DFT results

Task: estimate the r²SCAN result for Ni<sub>9</sub>Sn (space group P4/mmm).
Answer: average volume per atom 11 Å³/atom

Q: What does r²SCAN give for Nb3MnC (space group Cmcm, no. 63)?
A: The maximum on-site magnetic moment is 2.85 Bohr magnetons, the saturation magnetic polarisation J<sub>s</sub> is 0.00 T, the modulus of the electron spin polarization P(E<sub>F</sub>) is 0.00 % and the magnetic energy difference ΔE = E<sub>other</sub> − E<sub>FM</sub> (lowest-energy other order) is -146 meV per magnetic atom.